Calculated properties

UHSeS [R3m] by r²SCAN+rVV10 shifted to the HSE06 gap -> RI at 589 nm (polarization ⊥ c) 3.28, refractive index along the c axis at 589 nm 3.09